{"formula": "Ti-Co compound TiCo₂", "sg": "P6₃/mmc, hexagonal", "xc": "DFT (r2SCAN)", "local magnetic moment on Ti [μB]": -0.78}
{"formula": "CaCuMgF6", "sg": "C2/c", "xc": "r2SCAN+U", "local magnetic moment on Cu [μB]": 0.82}
{"formula": "lithium chromium americium fluoride LiCrAmF₆", "sg": "P2₁/c, monoclinic", "xc": "r2SCAN+U", "local magnetic moment on Cr [μB]": 2.74, "local magnetic moment on Am [μB]": 5.91}
{"formula": "chromium tin fluoride CrSn₂F₁₁", "sg": "Iba2, orthorhombic", "xc": "r2SCAN+U", "local magnetic moment on Cr [μB]": 2.41}
{"formula": "sodium manganese chromium sulfide Na₃MnCr₂S₆", "sg": "C2/m, monoclinic", "xc": "DFT (r2SCAN)", "local magnetic moment on Mn [μB]": 3.77, "local magnetic moment on Cr [μB]": 2.80}
{"formula": "Cs2FeCr(CN)6", "sg": "Fm-3m", "xc": "DFT (r2SCAN)", "local magnetic moment on Fe [μB]": 0.06, "local magnetic moment on Cr [μB]": 1.59}
{"formula": "barium nickel palladium oxide BaNiPdO₄", "sg": "Imma, orthorhombic", "xc": "r2SCAN+U", "local magnetic moment on Ni [μB]": 1.69}
{"formula": "V-Co-Pt compound VCo₂Pt₆", "sg": "C2/m, monoclinic", "xc": "DFT (r2SCAN)", "local magnetic moment on V [μB]": -1.37, "local magnetic moment on Co [μB]": 2.11}
{"formula": "Ba-Ca compound Ba₅Ca₄", "sg": "I4/mmm, tetragonal", "xc": "DFT (r2SCAN)", "local magnetic moment on Ca [μB]": 0.04}
{"formula": "V-Fe-Ru compound V₄Fe₃Ru", "sg": "P4/mmm, tetragonal", "xc": "DFT (r2SCAN)", "local magnetic moment on V [μB]": -0.79, "local magnetic moment on Ru [μB]": 0.33}
{"formula": "yttrium iron boride YFe₅B₂", "sg": "Immm, orthorhombic", "xc": "DFT (r2SCAN)", "local magnetic moment on Y [μB]": -0.19, "local magnetic moment on B [μB]": -0.22}
{"formula": "Sc-Rh-Cu compound ScRh₂Cu", "sg": "P4/mmm, tetragonal", "xc": "DFT (r2SCAN)", "local magnetic moment on Sc [μB]": -0.04, "local magnetic moment on Rh [μB]": 0.29, "local magnetic moment on Cu [μB]": 0.10}
{"formula": "Ni3Pt2Ga2", "sg": "C2/m", "xc": "DFT (r2SCAN)", "local magnetic moment on Pt [μB]": 0.04}
{"formula": "barium platinum oxide Ba₂PtO₄", "sg": "I4/mmm, tetragonal", "xc": "DFT (r2SCAN)", "local magnetic moment on Pt [μB]": 0.10}
{"formula": "Sc-Zr-In compound ScZr₂In₃", "sg": "Cmmm, orthorhombic", "xc": "DFT (r2SCAN)", "local magnetic moment on Sc [μB]": 0.44}
{"formula": "CsRb4Zn3F12", "sg": "Im-3m", "xc": "DFT (r2SCAN)", "local magnetic moment on Cs [μB]": 0.04, "local magnetic moment on Zn [μB]": 0.11}
{"formula": "lithium copper osmium oxide Li₄CuOsO₆", "sg": "C2, monoclinic", "xc": "DFT (r2SCAN)", "local magnetic moment on Cu [μB]": -0.83, "local magnetic moment on Os [μB]": 1.16}
{"formula": "lithium plutonium fluoride LiPuF₆", "sg": "R3̄, rhombohedral", "xc": "r2SCAN+U", "local magnetic moment on Pu [μB]": 2.68}
{"formula": "strontium americium ruthenium oxide Sr₂AmRuO₆", "sg": "P2₁/c, monoclinic", "xc": "DFT (r2SCAN)", "local magnetic moment on Am [μB]": 4.78, "local magnetic moment on Ru [μB]": -1.25}
{"formula": "Co-Pt compound CoPt₃", "sg": "Cmmm, orthorhombic", "xc": "DFT (r2SCAN)", "local magnetic moment on Co [μB]": 2.27, "measured": "CoPt3 (L1_2 ordered, Pm-3m): ordered moment = 1.64 μB (for Co, bulk, chemically ordered, polarized neutron scattering)"}
{"formula": "Rb2TlNpBr6", "sg": "P21/c", "xc": "r2SCAN+U", "local magnetic moment on Np [μB]": 3.77}
{"formula": "manganese titanium sulfide MnTi₅S₁₀", "sg": "P3̄m1, trigonal", "xc": "r2SCAN+rVV10", "local magnetic moment on Mn [μB]": 3.98}
{"formula": "CuV2Se2S2", "sg": "F-43m", "xc": "DFT (r2SCAN)", "local magnetic moment on V [μB]": 1.50, "local magnetic moment on Se [μB]": -0.10, "local magnetic moment on S [μB]": -0.10}
{"formula": "vanadium cobalt carbide V₄Co₂C", "sg": "Fd3̄m, cubic", "xc": "DFT (r2SCAN)", "local magnetic moment on Co [μB]": 1.32, "local magnetic moment on C [μB]": -0.05}
{"formula": "Ti-Pd-Zn compound TiPdZn", "sg": "P6̄2m, hexagonal", "xc": "DFT (r2SCAN)", "local magnetic moment on Ti [μB]": 0.51}
{"formula": "O₂TeU₂", "sg": "I4/mmm, tetragonal", "xc": "DFT (r2SCAN)", "local magnetic moment on U [μB]": 2.27, "local magnetic moment on O [μB]": -0.03}
{"formula": "HfTiZnAl", "sg": "P4mm", "xc": "DFT (r2SCAN)", "local magnetic moment on Hf [μB]": 0.06, "local magnetic moment on Ti [μB]": 0.77}
{"formula": "CsCu2MoBr8", "sg": "C2/m", "xc": "r2SCAN+U+rVV10", "local magnetic moment on Cu [μB]": -0.46, "local magnetic moment on Mo [μB]": 2.21}
{"formula": "CsK3U2Te6", "sg": "C2/m", "xc": "r2SCAN+rVV10", "local magnetic moment on U [μB]": 2.24}
{"formula": "barium calcium iridium oxide Ba₃CaIrO₆", "sg": "R3̄c, rhombohedral", "xc": "DFT (r2SCAN)", "local magnetic moment on Ir [μB]": 0.47}
{"formula": "Fr2AmF7", "sg": "C2/c", "xc": "DFT (r2SCAN)", "local magnetic moment on Am [μB]": 3.71}
{"formula": "AtNiO₆Ra", "sg": "C2, monoclinic", "xc": "r2SCAN+U", "local magnetic moment on Ni [μB]": 1.00}